Compound & Symmetry & System & Theory & Principal ¹³C hyperfine value (smallest in size) [MHz] & Principal ¹³C hyperfine value (middle in size) [MHz] & Principal ¹³C hyperfine value (largest in size) [MHz] & Core-polarization part of the isotropic ¹³C hyperfine coupling [MHz] \\
\hline
cubic diamond (carbon) & - & Mg–Si defect pair (Mg(C)–Si(C)), charge -1, spin 1/2, about Cs symmetry, nucleus: C with 2 C at 1.44 to 1.45 Å, 1 Mg at 1.80 Å and 1 Si at 1.94 Å, with the most spin & HSE06 & 60.2 & 61.5 & 222 & -63.0 \\
4H-silicon carbide & P63mc & Sc–F defect pair (Sc(Si)–F(i)), 4H polytype, charge +1, spin 1/2, on the quasi-cubic site of Si, about Cs symmetry, nucleus: C with 3 Si at 1.82 to 1.85 Å and 1 Sc at 2.06 Å, 3.69 Å from the atom with the most spin, mean of 2 alike & HSE06 & -0.69 & -1.23 & 8.82 & -3.49 \\